Simulation summary

* beta-silicon nitride, oxygen–phosphorus defect pair (ON–PSi), charge +1, spin 1/2, on the N site with 3 Si at a mean 1.73 Å, about Cs symmetry, nucleus: N with 1 P at 1.65 Å and 2 Si at 1.78 Å, 1.65 Å from the atom with the most spin: r2SCAN on HSE06 geometries (remark: this charge is never the stable one) ¹⁴N nuclear quadrupole coupling constant -2.32 MHz, Voronoi spin population of the atom 0.133 electrons
* a-InGaZnO₄ (cooling rate 3 K/ps), Ga atom (bonded to 4 O; 3.58 Å from the defect) at interstitial H (charge -1; as H on metal; nearest metals In at 1.9 Å, Zn at 1.9 Å, Zn at 2.5 Å, In at 3.2 Å and In at 3.3 Å): r2SCAN meta-GGA (remark: such values missed their lab check; a learned potential made the glass; usually not the lowest form at this charge; includes a lasting rearrangement of the glass) ⁷¹Ga NMR quadrupolar coupling parameter C_Q -20.7 MHz, asymmetry parameter η of the electric field gradient tensor 0.66
* gas-phase ion-pair formation e⁻ + InMe(OMe)2 → InMe(OMe)⁺ + OCH3⁻ + e⁻: B2GP-PLYP-D3(BJ)//ωB97X-D3(BJ) (remark: not checked against measurements) thermochemical threshold Eth(0 K) 8.12 eV
* gas-phase ion-pair formation e⁻ + SiF2(SMe) → SiF(SMe)⁺ + F⁻ + e⁻: B2GP-PLYP-D3(BJ)//ωB97X-D3(BJ) (remark: not checked against measurements) thermochemical threshold Eth(0 K) 10.19 eV